Formula  Method  Remark  Shortest adatom–W bond length at the saddle point of the hop with the lowest activation energy [Å]  Elevation above the unadsorbed surface's outermost atom at the activated state of the easiest hop [Å]  q$_{Bader}$ at the saddle point of the easiest hop [e]  Adatom spin moment magnitude (Hirshfeld) at the lowest-barrier hopping saddle point [Bohr magnetons]
single W adatom on W(110) with 25% of the surface-layer atoms replaced by Ni  r²SCAN+rVV10  the added element's arrangement is assumed  2.34  1.86  -0.14  0.00